## ordered Mo₀.₅W₀.₅V₂ (F-43m)
r²SCAN results
computed E_g: 0.00 eV

## Pb3 S1 Te2 (Imm2), with the lattice vectors of Hg₃STe₂
HSE results
remark: doubtful: the cells may differ in a second way, such as a distortion that only some of them made, so their differences needn't come from the stated change
computed E_g: 0.25 eV

## As1 Mg1 P1 Si1 (I2₁2₁2₁)
LDA results
computed direct band gap: 1.215 eV

## Cr1 Mo1 W2 (Fm-3m), with the lattice vectors of V₂MoCr
r²SCAN results
net magnetization: 0.03 μ_B/atom